Computed values

Formula & Symmetry & System & Method & Remark & Result \\
\hline
WMoRu6 & P-6m2 & +2% biaxial strain in the (0001) plane & LDA & - & computed band gap 0.0 eV \\
Co2Si & Fm-3m & spins alternating (110) planes & LDA & - & largest spin moment on one atom 0.000 μB \\
ordered Hf0.25Ti0.75O2 & Cm, no. 8 & biaxially strained by -1.5% in the (100) plane & PW91 & doubtful & mean electron effective mass 2.16 m_e \\
WTaCSi & R3m, no. 160 & - & PW91 & doubtful: it includes the strain energy of another functional's geometry & formation energy -0.1 eV/atom \\
ZrS2 & P4_2/nmc, no. 137 & - & PBE & - & volume 21 Å³/atom \\
YGa2AlP4 & Pm & - & MACE-MPA-0 (machine-learned potential) & without LO-TO splitting & highest zone-center phonon frequency 376 cm-1 \\
tetragonal PbTiO3 & - & (110) biaxial strain, ε_∥ = +2%, ε_⊥ = 0 & PBE0 & - & computed smallest direct gap 4.658 eV \\
Ca5As3H & P6_3/mcm, no. 193 & biaxially strained by -2% in the (0001) plane & PBEsol & - & lattice constant a 8.224 Å; lattice constant c 6.626 Å; density 3.647 g/cm³; mean distance to the nearest neighbour 2.779 Å; shortest distance from Ca to its first shell of neighbours 2.615 Å; longest distance from Ca to its first shell of neighbours 3.570 Å \\